Simulation summary

With a learned potential, on a structure that the potential relaxed and DFT didn't, we obtain for the Pd-Zn-Tl compound Pd2ZnTl [P4/mmm, tetragonal] a V_MLIP (MLIP-relaxed geometry, not DFT-relaxed) of 15.92 Å3/atom, an E_f (MLIP energy and geometry, not DFT-relaxed) of -0.416 eV atom⁻¹ and a MLIP energy above competing phases (MLIP-relaxed structure, no DFT relaxation) of 57 meV per atom.
Calculations on the manganese gallium chromium sulfide Mn2GaCr3S8 [R-3m, rhombohedral] with HSE06 yield a calculated direct band gap of 1.80 eV.
Calculations on Cu2SiS3 [Cmc21] with r2SCAN yield a net spin moment of 0.0 μB/atom.
With r2SCAN, we obtain for HfO6Rb3Sb [R-3c, rhombohedral] a net spin moment of 0.0 μB/atom.